Within r2SCAN+rVV10, Tl4SSe in C2/m, #12 ((010) plane strained biaxially by -0.8%) is found to have a volume of 30.4 Å³/atom.

Within DFT (r2SCAN), Ni3Al3Si in R-3m is found to have a density of states within about 0.2 eV of the Fermi level of 0.319 states/eV per atom, a shear modulus (Hill average) of 88.76 GPa, a Young's modulus (Hill average) of 225.3 GPa, an elastic constant C11 of 305.2 GPa, an elastic constant C12 of 113.3 GPa and an elastic constant C13 of 78.21 GPa.

HfSiC2 in Pmc21, #26 was studied in MS1 (remark: doubtful: it includes the strain energy of another functional's geometry), where its formation energy equals -0.14 eV/atom.

Within r2SCAN+SOC, BiTaLi6O8 in Fmm2, #42 (uniaxial [010] strain of -1%) is found to have a calculated smallest direct gap of 2.664 eV.

Within DFT-PBEsol, SnSrO3 in R-3, #148 is found to have a bulk modulus of 118 GPa.

Within CHGNet 0.3.0 (machine-learned potential), Ti4CrN4 in I4/m (+3.6% biaxial strain in the (001) plane) is found to have a volume of 10.8 Å³/atom.

Within DFT-PBEsol, BaLi4Sb2 in R-3m (+4.5% shear strain between [0001] and [11-20]) is found to have a median energy of the optical transitions of 2.969 eV, an energy relative to the unstrained cell of 2.766 meV/atom and a shear stress of 0.817 GPa.

Within MACE-MPA-0 (machine-learned potential), Cu5Ta in P-62m, #189 is found to have a shear modulus (Hill average) of 56.00 GPa, a Young's modulus (Hill average) of 150.5 GPa, an energy relative to the P4/mmm structure of 32.08 meV/atom, a Poisson's ratio (Hill average) of 0.344, a longitudinal speed of sound in a polycrystal of 4.699 km/s and a transverse speed of sound in a polycrystal of 2.294 km/s.

Within hybrid DFT (HSE06), FeGdGe2 in Cmcm, #63 (remark: doubtful: it relaxed to a cell whose proportions differ from the given one's by over 8%) is found to have a volume of 19.5 Å³/atom.

PdSrCl6 in R-3, #148 was studied in hybrid DFT (HSE06), where its formation energy equals -1.18 eV/atom.

Sn2GeSe3 in C2/c, #15 was studied in DFT (r2SCAN), where its lattice constant a equals 7.262 Å, its lattice constant b equals 12.47 Å, its lattice constant c equals 7.202 Å, its density equals 5.898 g/cm³, its mean distance to the nearest neighbour equals 2.840 Å and its β of the conventional cell equals 109.1 °.

Within rigid-ion Morse (force field), Zn4SiGeO8 in C2/m, #12 (remark: without LO-TO splitting) is found to have a highest zone-center phonon frequency of 886 cm-1.

Ag2SbGaSe4 in Fmm2 was studied in DFT (r2SCAN), where its energy relative to the I-4 order equals -29.92 meV/atom.

Within DFT (LDA), Mg2Hg4SeTe5 in Cm, #8 is found to have a volume of 32.8 Å³/atom.

Within DFT-PBEsol, PtPd7Co in Imm2, #44 (↑↓↑↓ spin stacking of (001) planes) is found to have a density of 12.97 g/cm³ and a mean distance to the nearest neighbour of 2.678 Å.

L12 Pt3Co (uniaxial [001] strain of -1%) was studied in WC, where its density of states within about 0.2 eV of the Fermi level equals 1.373 states/eV per atom, its mean Fermi velocity equals 3.346 10⁵ m/s, its spin polarisation near the Fermi level equals -39.57 %, its largest spin moment on one atom equals 1.868 μB, its magnetocrystalline anisotropy (positive for an easy axis) equals -0.056 meV/atom and its magnetocrystalline anisotropy per volume (positive for an easy axis) equals -0.638 MJ/m³. Experimentally, Co0.25Pt0.75 (alloy, disordered fcc, Fm-3m) has a magnetic anisotropy constant of 0.25 MJ/m³ (perpendicular anisotropy energy, (111)-textured 200 Å-class film grown at 200 °C on Pt underlayer). Experimentally, unstrained Pt3Co (L1_2 ordered, Pm-3m) has an ordered moment of 1.64 μB (for Co, bulk, chemically ordered, polarized neutron scattering).